First-principles data

As4Se5 (P2_1/m)
functional: PBEsol+D3
remark: doubtful: it includes the strain energy of another functional's geometry
formation energy per atom: 0.00 eV/atom

TaCoNi intermetallic (Cmcm)
functional: GGA-PBEsol
formation energy per atom: -0.30 eV/atom